With hybrid DFT (HSE06), we obtain for B20 RuGe (temperature: 300) a κL along the highest-κL direction (BTE, HSE06, 300 K) of 11.69 W m⁻¹ K⁻¹, a direction-averaged LTC in the isotopically pure limit at 300 K (phonon BTE at the HSE06 level) of 12.41 W m⁻¹ K⁻¹, a four-phonon scattering fraction for heat-carrying phonons at 300 K (BTE, HSE06) of 3.0 %, a κ-weighted median phonon MFP (HSE06, BTE, 300 K) of 40.7 nm, a BTE-calculated a-axis lattice thermal conductivity κL at T = 300 K at the HSE06 level of 11.69 W m⁻¹ K⁻¹ and a HSE06-BTE κl ∥ b at 300 K of 11.69 W m⁻¹ K⁻¹. With hybrid DFT (HSE06), we obtain for BaTi4O9 (Pmmn) a κL along the highest-κL direction (BTE, HSE06, 300 K) of 3.36 W m⁻¹ K⁻¹.